Simulation summary

neutral In–P bond hydrolysis in In(OH)2(H2O)–PH2 (InP cluster model) in water, hydrolysis in pure water, 3 additional explicit water molecules by ωB97M-V/C-PCM//B3LYP-D4 (remark: this method missed its lab check; the change with temperature is unreliable; the metal has fewer neighbors than in many solids, so may react far more easily than its film; the metal may hold too few waters; ωB97M-V's barriers on metals are below measured ones) -> log10 of the reaction rate per bond in 1/s from the Eyring equation for pure water at 80 °C -2.7, log10 of the reaction rate per bond in 1/s from the Eyring equation for pure water at 160 °C 0.1
H2O2-mediated Sn–O bond scission in the SnO model cluster Sn(OH)-OSnOH in water without cleavage of the etchant's O–O bond, pathway with the entering group first bound to the metal, at 1 M etchant with 3 more explicit waters by r²SCAN-D4/SMD//B3LYP-D4 (remark: this method missed its lab check; the change with temperature is unreliable; the metal has fewer neighbors than in many solids, so may react far more easily than its film; the metal may hold too few waters; ωB97M-V's barriers on metals are below measured ones; forms with a further bridge, which can be much lower, were left out) -> per-bond log10 TST rate (rate in s⁻¹) for 1 M etchant at T = 80 °C 7.9